Calculated properties

NaCaBr3Cl2 (Pnma) | r²SCAN | static permittivity: 12
cadmium pyroniobate (Fd-3m, cubic) | HSE06 | calculated band gap: 3.6 eV
CoNi3Si8 (R-3m) | r²SCAN | net moment: 0.0 μB/atom
Cd2Sn2SbP3 (C2) | r2SCAN+rVV10 | energy of formation: -0.1 eV/atom
Bi<sub>2</sub>Mo<sub>3</sub> (I4/mmm, tetragonal) | r²SCAN | volume: 22 Å³/atom
MgAl2SiP4 (Cm) | r²SCAN | bulk modulus: 85 GPa
VTaN<sub>2</sub> (P-6m2, hexagonal) | r²SCAN | net moment: 0.0 μB/atom
Ru<sub>3</sub>Ta<sub>5</sub> (Im-3m, cubic), spin-orbit: if heavy | the bands' velocities (r2SCAN, with PBEsol's spin-orbit correction) | plasma energy in r2SCAN, with any correction for spin-orbit coupling: 3.71 eV
W6O15N (Pm), wavelength: 555, thickness: 200 | r²SCAN | redness a*: 25 | yellowness b*: 24 | chroma C*: 34 | share of sunlight that a flat surface absorbs: 58 % | transmittance of daylight through a film 200 nm thick: 8 % | width of the hyperbolic range of photon energy: 0.49 eV
Be<sub>3</sub>Ca<sub>2</sub>N<sub>3</sub>F (Cmce, orthorhombic) | HSE06 | calculated band gap: 3.8 eV
PtRh<sub>5</sub>Hf<sub>2</sub>B (I4mm, tetragonal) | r²SCAN | shear modulus: 107 GPa | Young's modulus: 282 GPa
LiBe2BO4 (Pmn21), (010) surface | r²SCAN | ionization energy: 6.2 eV
Sn<sub>3</sub>Te<sub>2</sub>Se (Pnma, orthorhombic) | r²SCAN | energy of formation: -0.3 eV/atom
Ga<sub>4</sub>ZnSe<sub>5</sub> (P-3m1, trigonal) | r²SCAN | density: 4.82 g/cm³ | energy above competing phases: 41 meV/atom | cohesive energy: 3.23 eV/atom
K2Ti4O9 (C2/m) | r2SCAN+U | bulk modulus: 110 GPa
GaN<sub>3</sub> (C2/c, monoclinic) | r2SCAN with independent particles and HSE06's gap, at 589 nm | birefringence at 589 nm, if that lies below the direct gap: 1.025 | refractive index at 589 nm, if that lies below the direct gap: 2.52